Computed values

Calculations on Zn2TiSe2S2 (Fmm2) with r2SCAN (remark: without LO-TO splitting) yield an ω$_{max}$(Γ) of 415 1/cm.